First-principles data

| Formula | Space group | Case | Functional | Computed bandgap energy [eV] | observed |
|---|---|---|---|---|---|
| YTi2Ga2(100) slab | I4/mmm, No. 139 | 8.0 Å film | r2SCAN | 0.0 | - |
| YCuSTe(010) slab | P21/c, No. 14 | 11.0 Å film | HISS+SOC | 1.3 | - |
| IrAl3 | Cmcm, No. 63 | - | r2SCAN | 0.0 | - |
| LaYGe3 | Cmcm | - | HISS | 0.0 | - |
| Au4Cu3 | I4/mmm, No. 139 | - | r2SCAN | 0.0 | - |
| ordered In0.5Ga0.5S | C2/c, No. 15 | - | HSE06 | 1.4 | - |
| ordered InP0.75Sb0.25 | - | (11-20)-oriented slab, about 11 Å thick ({110} on the underlying cubic axes), with Bi for the outermost Sb | HSE06 | 1.3 | - |
| Ga3Al2PAs4(010) slab | Cm, No. 8 | 8.0 Å film | HISS+SOC | 2.0 | - |
| Sc5Co2 | C2/c | (110) surface, 10.8 Å film | HSE06 | 0.0 | - |
| Mn2GeBr6 | C2/m, No. 12 | freestanding sheet, 2 layers | rMS-RPBEl | 2.6 | - |
| Mg3CoAu2 | P4/mmm | - | MVS | 0.0 | - |
| Rb2TeSeS4 | P1, No. 1 | - | optB88-vdW | 1.2 | - |
| mercury sulfide(100) slab | Pmmn, No. 59 | 8.4 Å film | sX-LDA | 1.4 | bulk HgS (cinnabar (alpha), P3121): band gap = 2.1 eV (direct) |
| MoPd3(10-10) slab | R-3m, No. 166 | 7.9 Å film | PBEsol | 0.0 | - |
| Mn3Ni(100) slab | I4/mmm, No. 139 | 3.5 Å film | HSE06 | 0.0 | - |
| ScAgSe2(010) slab | P212121, No. 19 | 9.8 Å film | HSE06 | 2.3 | - |
| Ba5SrTi4O14 | Amm2, No. 38 | - | PBEsol | 1.9 | - |
| InGaAl2O6(001) slab | C2/c, No. 15 | 5.2 Å film | PBEsol | 1.4 | - |
| MoCo3 | Pmmn | - | r2SCAN+rVV10 | 0.0 | - |
| CaNiRuGe2 | I-4m2 | (100) surface, 8.0 Å film | PBEsol | 0.0 | - |
| BaMnPF(100) slab | P4/nmm, No. 129 | 7.9 Å film | LDA+U | 0.0 | - |
| BaSrSeTe(11-20) slab | R3m, No. 160 | 9.3 Å film | HSE06 | 2.6 | - |
| TaPt(101) slab | P4/mmm, No. 123 | 18.4 Å film | HSE06 | 0.0 | bulk TaPt (phase not stated): band gap = 0 eV (a metal, no gap) |
| SrPb2O2Cl2 | C2/m, No. 12 | freestanding sheet, 2 layers | HSE06 | 3.7 | - |